HSE gives monoclinic CaZrGeO₅ [No. 15] an average distance d_avg from Zr to the 6 nearest atoms of 2.086 angstrom.
AM05 gives orthorhombic ScNb₂Mo [No. 71] a mean density of states in a window of roughly ±0.2 eV centred on EF of 1.304 states/eV per atom and an average vF of 3.454 10⁵ m/s.
r²SCAN gives rhombohedral NbMoCuAl₃ [No. 160] a mass per unit volume of 6.364 g/cc, an average nearest-neighbor distance of 2.568 angstrom, an a-axis lattice constant of 5.078 angstrom, a lattice parameter c of 11.68 angstrom and a ⟨dNN⟩ (Mo site, 16-fold coordination) of 2.951 angstrom.
r2SCAN+rVV10 gives rhombohedral NaRb₂TlCl₆ [No. 148] a mean atomic volume of 28 Å³/atom.
PET-MAD-S 1.6 (machine-learned potential) gives hexagonal MgZr₄InC₂ [No. 187] (remark: without LO-TO splitting) a top zone-centre optical mode of 536 cm^-1.
DFT-LDA gives indium(III) nitride (InN) a frequency of the lowest Γ-point optical mode (negative values denote imaginary frequencies) of 85.23 cm^-1.
GGA-PBEsol gives monoclinic Hg₃NI₃ [No. 6] a frequency of the lowest Γ-point optical mode (negative values denote imaginary frequencies) of 15.96 cm^-1.
r2SCAN+D3(BJ) predicts that monoclinic PtSeSO₈ [No. 8] (+1.6% biaxial (010) strain at constant perpendicular cell length) has an average nearest-neighbor distance of 1.608 angstrom, a shortest center-to-vertex distance in the O coordination polyhedron of 1.417 angstrom and a distance from oxygen to the furthest atom in its first coordination sphere of 1.718 angstrom.
TASK predicts that tetragonal KAuTe₂ [No. 127] has a direction-averaged hole mass mh (harmonic mean) of 1.149 m₀.
HSE06+D3(BJ) predicts that hexagonal platinum(IV) sulfide (PtS₂) [No. 186] (+1.6% biaxial (0001) strain at constant perpendicular cell length) has a calculated minimum vertical band gap of 1.864 eV.
AM05 predicts that TiAl5 [R-3c] (remark: doubtful: it includes the strain energy of another functional's geometry) has an E_f of -0.2 eV atom⁻¹.
GGA-PBEsol predicts that ZrHfAlC [P-3m1] (remark: without LO-TO splitting) has a top zone-centre optical mode of 602 cm^-1.